Computed values

At the DFT-LDA level, an atomically thin sheet of silver tetrachloroaluminate (AgAlCl$_4$) (space group C2/m, No. 12) (2-layer stack) shows an effective mass of electrons of 0.38 m0.
According to PET-OMat-S (machine-learned potential), a (10$\bar{1}$0)-oriented surface of caesium graphite (CsC$_8$) (space group P6/mmm, No. 191) (film 17.2 angstroms in thickness) has a surface formation energy of 2.3 J/m².